Computed values

HfO2 (11-1) (P21/c)/InGaSb2 (100) (P-4m2) [zincblende (110)] interface
functional: r2SCAN+rVV10
work of separation W_sep: 0.440 J/m^2
shortest interatomic distance across the interface: 1.92 Å
interface dipole (ID): 0.101 eV

CoPt (001) (P4/mmm)/In (110) (I4/mmm) interface
functional: r2SCAN+rVV10
work of separation W_sep: 2.80 J/m^2
shortest interatomic distance across the interface: 2.68 Å
contact potential difference: 1.15 eV

NaF (100) (Fm-3m)/Cs2PtCl6 (100) (Fm-3m) interface
functional: r2SCAN+rVV10
work of separation W_sep: 0.150 J/m^2
shortest interatomic distance across the interface: 2.85 Å
interface dipole (ID): -0.135 eV

Al (100) (Fm-3m)/BeTe (100) (F-43m) interface, coincidence cell 2
functional: r2SCAN+rVV10
remark: this method failed a lab check: work of separation
work of separation W_sep: 0.990 J/m^2

Pt2Ge (10-10) (P-62m)/ZnS (110) (F-43m) interface
functional: r2SCAN+rVV10
remark: this method failed a lab check: work of separation
work of separation W_sep: 1.12 J/m^2

NbN (10-10) (P-6m2)/Nb2C (011) (Pnma) interface
functional: r2SCAN+rVV10
work of separation W_sep: 2.36 J/m^2
shortest interatomic distance across the interface: 2.00 Å
contact potential difference: 1.60 eV

Fm-3m PbTe(110) on F-43m BeSe(110), fit 2
functional: r2SCAN+rVV10
work of separation W_sep: 0.300 J/m^2
shortest interatomic distance across the interface: 2.62 Å
interface dipole (ID): -0.489 eV

K (110) (Im-3m)/PtTe (0001) (R-3m) interface
functional: r2SCAN+rVV10
work of separation W_sep: 0.973 J/m^2
shortest interatomic distance across the interface: 3.29 Å
contact potential difference: -2.35 eV

YFeO3 (001) (Pnma)/GaN (110) (F-43m) interface
functional: r2SCAN+rVV10
work of separation W_sep: 2.51 J/m^2
shortest interatomic distance across the interface: 1.84 Å
interface dipole (ID): -1.19 eV

YB12 (110) (Fm-3m)/ZnTe (110) (F-43m) interface
functional: r2SCAN+rVV10
remark: this method failed a lab check: work of separation
work of separation W_sep: 1.14 J/m^2

Y4C5 (010) (Pbam)/GaN (0001)A (P63mc) interface
functional: r2SCAN+rVV10
remark: this method failed a lab check: work of separation
work of separation W_sep: 2.82 J/m^2

KMgF3 (100) (Pm-3m)/ZrOS (110) (P213) interface, coincidence cell 3
functional: r2SCAN+rVV10
work of separation W_sep: 0.647 J/m^2
shortest interatomic distance across the interface: 2.10 Å
interface dipole (ID): -1.03 eV